Simulation summary

| Crystal | Theory | Remark | Bond dissociation energy at 0 K [eV] |
|---|---|---|---|
| gas-phase dissociation TaF4(SMe) → TaF3(SMe) + F | B2GP-PLYP-D3(BJ)//ωB97X-D3(BJ) | not checked against measurements | 5.99 |
| removal of one oxygen atom from an isolated CoOI molecule to leave CoI | PBE0-D3(BJ)//ωB97X-D3(BJ) | not checked against measurements | 4.05 |
| Ta–Cl bond in gas-phase TaCl | PBE0-D3(BJ)//ωB97X-D3(BJ) | not checked against measurements; a ground state's spin is unsure; an atom's spin-orbit lowering may be too small | 4.33 |
| gas-phase dissociation IrCp(CO)(PF3) → IrCp(CO) + PF3 | ωB97M-V//ωB97X-D3(BJ) | not checked against measurements; a ground state's spin is unsure | 2.91 |